DFT-PBEsol predicts that ordered In0.75Ga0.25Se (Cmmm) (same cell size and shape as In3GaTe4) has a density of electronic states g(E) within roughly 0.2 eV on either side of the Fermi level of 0.376 states/eV per atom.
MACE-MPA-0 (machine-learned potential) gives ZrSi3O8 (Cmmm) a ΔEf of -2.80 eV atom⁻¹.
rev-vdW-DF2 predicts that the lead bismuth selenide Pb2Bi2Se5 (P-3m1) has a theoretical minimum direct band gap of 0.367 eV.
MACE-MPA-0 (machine-learned potential) gives In3Sn (Cm) (remark: doubtful: it relaxed to a cell whose proportions differ from the given one's by over 8%) a wavenumber of the lowest-lying optical phonon at the Brillouin zone centre (negative if imaginary) of 45.02 cm⁻¹.
CHGNet 0.3.0 (machine-learned potential) gives BaSb2O6 (P-31m) (under biaxial strain of +2.4% in the (0001) plane, other dimensions fixed) a strain energy per atom of 12.32 meV/atom and a mean biaxial stress (tension positive) of 4.966 GPa.
DFT-PBE predicts that the Ir-Co compound IrCo2 (C2/m) has a density of electronic states g(E) within roughly 0.2 eV on either side of the Fermi level of 1.438 states/eV per atom, a spin polarization near the Fermi level of -27.47 % and a maximum local spin moment of 1.699 μ_B.
DFT-PBEsol gives ScGaN2 (Fd-3m) a ρ_calc of 5.764 g/cc, a mean NN distance of 2.160 angstrom and a cell parameter a of 8.696 angstrom.
DFT-PBEsol predicts that AuCu5I6 (P3m1) (+2% biaxial strain in the (11-20) plane) has a strain perpendicular to the (11-20) plane of -2.180 %.
r2SCAN+rVV10 gives ordered Mg0.5Cd0.5SnO3 (R3) (uniaxial [0001] strain of +4.5%, laterally clamped) a theoretical minimum direct band gap of 2.308 eV.
DFT (r2SCAN) gives Sc2MgN2F2 (F-43m) an atomic volume of 13.1 Å³/atom.
RPBE gives In2Ga2SeTe3 (Fmm2) (+1.5% biaxial strain in the (100) plane) an atomic volume of 33.6 Å³/atom.
PBE+U gives MnLiOF2 (C2/c) an atomic volume of 11.3 Å³/atom.
AM05 gives YGaGe (P-62m) (remark: doubtful: it includes the strain energy of another functional's geometry) a ΔEf of -0.59 eV atom⁻¹.
DFT-PBE predicts that SnSi5C6 (P3m1) has a hole conductivity effective mass (directional harmonic mean) of 0.617 mₑ.
DFT (r2SCAN) gives Cu2InAlO4 (C2/m) (+1% biaxial strain in the (001) plane, other dimensions held) (remark: doubtful) a hole conductivity effective mass (directional harmonic mean) of 2.965 mₑ.
DFT-PBEsol predicts that Zn4Cd3S4Se3 (R3m) has a cell parameter a of 4.000 angstrom, a c lattice constant of 69.41 angstrom, a ρ_calc of 4.993 g/cc and a mean NN distance of 2.402 angstrom.
PET-OMat-S (machine-learned potential) gives SnNiTe2 (R-3m) (remark: without LO-TO splitting) a highest phonon wavenumber at q = 0 (without LO–TO splitting) of 167 cm⁻¹.
SevenNet-l3i5 (machine-learned potential) predicts that Cu2Ba4P3Cl3 (C2/m) (remark: doubtful: it relaxed to a cell whose proportions differ from the given one's by over 8%) has a wavenumber of the lowest-lying optical phonon at the Brillouin zone centre (negative if imaginary) of -60.21 cm⁻¹.
DFT-PBEsol predicts that the titanium oxide TiO2 (Pnma) (+3% biaxial strain parallel to (010)) has a cell parameter a of 6.091 angstrom, a b-axis lattice constant of 3.631 angstrom, a c lattice constant of 9.300 angstrom, a ρ_calc of 2.579 g/cc, a mean NN distance of 1.836 angstrom and a smallest first-neighbour distance of oxygen of 1.795 angstrom. When unstrained TiO2 (rutile, P42/mnm) is measured, the density is 4.24 g/cm³ (specific gravity of mineral).
DFT-PBE gives a 2D form of GeSb2Te4 (ε_biax = +1.5% in plane) (remark: doubtful) an ionisation energy of 5.25 eV.
DFT (r2SCAN) gives the barium molybdenum sulfide BaMoS4 (I41/a) (-1% axial strain in the [001] direction) a cell parameter a of 6.507 angstrom, a c lattice constant of 16.17 angstrom, a ρ_calc of 3.508 g/cc, a mean NN distance of 2.365 angstrom, a smallest first-neighbour distance of barium of 3.251 angstrom and a longest center-to-vertex distance in the Ba coordination polyhedron of 3.301 angstrom.
DFT-PBEsol predicts that the strontium lead titanium oxide SrPbTi2O6 (P4/mmm) (same cell size and shape as SrPbHf2O6) has a theoretical minimum direct band gap of 1.698 eV.
PBEsol+D3(BJ) gives PbSnBr6 (R3) an electron effective mass m* of 1.09 mₑ.
DFT-PBEsol gives B20 OsSi (remark: without LO-TO splitting) a highest phonon wavenumber at q = 0 (without LO–TO splitting) of 478 cm⁻¹.